First-principles data

An O atom (bonded to 2 Ga and 2 Zn; 3.67 Å from the defect) at interstitial H (charge +1; as a hydroxyl; nearest metals Ga at 2.4 Å, Zn at 2.5 Å, In at 2.9 Å, Zn at 3.0 Å and Ga at 3.3 Å) in amorphous InGaZnO4 generated with a cooling rate of 3 K/ps was studied in r2SCAN meta-GGA (remark: not checked against measurements; a learned potential made the glass; without the cell's charged background, about 0.2 eV higher per unit of positive charge; with the core hole its sign may differ), where its initial-state O 1s core-level binding energy shift relative to the O average in the defect-free film equals 0.12 eV and its initial-state ΔBE(O 1s) vs. the same atom without the defect equals 0.09 eV.